DFT results

compound & space group & case & theory & remark & total energy with respect to the Amm2-ordered phase [meV/atom] \\
\hline
CdHg$_{3}$S$_{2}$TeSe & No. 44 & 50% unlike-species pairs, Imm2 ordering & DFT (r2SCAN) & - & -7.229 \\
NaLi$_{2}$Ba$_{3}$SbBi$_{2}$ & No. 8 & - & r2SCANh & doubtful: it includes the strain energy of another functional's geometry & 2.696 \\